First-principles data

At the optB88-vdW//rev-vdW-DF2 level, surface decomposition of CH3* to CH2* + H* on the Al termination of NiAl(100) (remark: the same calculation in rev-vdW-DF2 missed its lab check) shows an activation barrier from the adsorbed reactant of 1.34 eV.
According to RPBE, 6-atom In cluster on the Ir(111) surface (adsorption only, no surface reaction) (remark: the same calculation in r2SCAN+rVV10 missed its lab check; a larger cell may hold a lower, longer shape) has an energy of the heaped or upright form less the flat-lying form of 0.69 eV.
According to r²SCAN, an O atom (bonded to 4 In at 2.09 to 2.53 Å) in amorphous InGaZnO_x (In/Ga/Zn molar ratio 2/1/1) (no defects, quench #8) (remark: such values missed their lab check; a learned potential made the glass) has a quadrupole coupling C_Q of ¹⁷O of -3.17 MHz and a field-gradient asymmetry η of 0.67.
At the HSE06 on r2SCAN geometries level, an O atom (bonded to 2 In and 1 Zn at 1.93 to 2.13 Å) in amorphous InGaZnO_x (In/Ga/Zn molar ratio 5/1/6) (no defects, quench #5) (remark: such values missed their lab check; a learned potential made the glass) shows a quadrupole coupling C_Q of ¹⁷O of 3.13 MHz.
At the CCSD(T)//ωB97X-D3(BJ) level, the gas-phase ion-pair formation e⁻ + MoCl3(OEt) → MoCl2(OEt)⁺ + Cl⁻ + e⁻ (remark: not checked against measurements) shows a thermochemical threshold energy at 0 K of 7.65 eV.
According to LAK on r2SCAN geometries, an H atom (neighbours In at 1.87 Å (which has 5 O), Zn at 1.93 Å (4 O); nearest O at 2.58 and 2.66 Å) at an O vacancy holding one H (charge -1; as H on metal; the missing O was bonded to 1 In, 1 Ga and 1 Zn; nearest metals Ga at 1.8 Å, Zn at 1.9 Å, Zn at 2.5 Å, In at 2.7 Å and Ga at 3.6 Å) in amorphous InGaZnO_x (In/Ga/Zn molar ratio 2/1/2) (remark: such values missed their lab check, which had only other elements; a learned potential made the glass; it may ionize in a larger cell; metals trap two of the electrons, and in HSE06 such forms are almost never as stable as charge +1) has a quadrupole coupling C_Q of ²H of 0.035 MHz and a field-gradient asymmetry η of 0.72.
At the r²SCAN level, a Ga atom (bonded to 4 O; 3.14 Å from the defect) at an O vacancy with one H 2.2 Å away (charge -1; as H on metal; the missing O was bonded to 2 In and 1 Ga; the metals nearest to the vacant site are In at 1.4 Å, In at 1.9 Å, Ga at 2.9 Å, Zn at 3.0 Å and Ga at 3.1 Å) in low-density a-InGaZnO4 (ρ = 5.53 g/cm³) (remark: not checked against measurements; a learned potential made the glass; it may ionize in a larger cell; metals trap two of the electrons, and in HSE06 such forms are almost never as stable as charge +1; without the cell's charged background, about 0.2 eV higher per unit of positive charge; with the core hole its sign may differ) shows an initial-state Ga 1s binding-energy shift (relative to its element's mean in the defect-free film) of -0.18 eV and an initial-state Ga 1s binding-energy shift (relative to the same atom without the defect) of -0.13 eV.
At the PBEsol on r2SCAN geometries level, Cd migration by the interstitial mechanism in ZrC (space group Fm-3m) (remark: not checked against measurements) shows a migration barrier (in all three dimensions) of 3.33 eV, a solution energy at the highest saddle (against bulk Cd) of 10.89 eV, an energy of the true interstitial above the lowest form, where it takes a host atom's site of 2.21 eV and a migration barrier as a true interstitial, never resting on a host atom's site of 1.12 eV.